[r²SCAN+D3(BJ)] C9H5N (P-1, no. 2): hole mass (harmonic mean over directions) = 3.131 m_e